First-principles data

SCAN+rVV10 run on Pd2CuIn [P3m1], (11-20) facet, 8.7 Å film finished: density of states within about 0.2 eV of the Fermi energy = 0.419 states/eV per atom
DFT (r2SCAN) run on Ti2VMo5N4 [Pmm2], neutral Ti-on-Mo antisite (site 1 of 5), 24-atom cell, from the pure elements finished: formation energy = -1.68 eV
DFT (PBEsol) run on Fe3Co2Pd [P4/mmm], Pt substituting for Fe (site 3 of 3), 16.7% Pt finished: density of states within about 0.4 eV of the Fermi energy = 0.917 states/eV per atom, spin polarization near the Fermi level = -52.34 %, net μ_spin per cell = 21.58 μ_B, largest atomic spin magnetic moment = 2.801 μ_B
B3LYP run on CuAu-type CuInS2, P at the In position (P_In), 1 in 8 finished: computed largest gap near EF = 1.534 eV, computed energy separation between the highest filled and lowest empty states = 1.534 eV [experimental value: undoped CuInS2 (chalcopyrite): band gap 1.5 eV (direct, rounded value)]
DFT-LDA run on Sr2SnI6 [C2/m], atomically thin sheet, 1 layer finished: electron effective mass m* = 0.51 m₀
DFT (r2SCAN) run on HfMo11Ge4 [Cc], far pair finished: density of states within about 0.4 eV of the Fermi energy = 0.457 states/eV per atom
DFT (PBEsol) run on Ga2S2Te [I41md] finished: Voigt–Reuss–Hill shear modulus = 19.93 GPa, E_Hill = 48.19 GPa, elastic modulus C11 = 58.62 GPa, elastic modulus C12 = 13.14 GPa, elastic modulus C13 = 13.44 GPa, elastic modulus C33 = 51.76 GPa
hybrid DFT (HSE06) run on fluorite-type PtAl2 [Fm-3m], Sn at the Pt position (Sn_Pt), 1 in 16 finished: density of states within about 0.4 eV of the Fermi energy = 0.309 states/eV per atom
DFT (PBEsol) run on Ir2CoAl4 [R-3m], (0001) facet, 19.9 Å film finished: density of states within about 0.2 eV of the Fermi energy = 0.515 states/eV per atom
WC run on Zr8Ga2BC [P422] (remark: doubtful: it includes the strain energy of another functional's geometry) finished: E_mix (ref. Zr4GaB and Zr4GaC, both P4/mcc) = 2.107 meV per atom
DFT-LDA run on Zr2TiSiO8 [Cmm2], Bi at the Zr position (Bi_Zr) (site 1 of 2), 1 in 8 finished: net μ_spin per cell = 0.995 μ_B, largest atomic spin magnetic moment = 0.188 μ_B
SevenNet-l3i5 (machine-learned potential) run on Ag2Sn3GeTe6 [P-1], neutral Ge-on-Te antisite (next to 2 Ag, 1 Ge and 3 Sn), 36-atom cell, from the pure elements finished: formation energy = 0.98 eV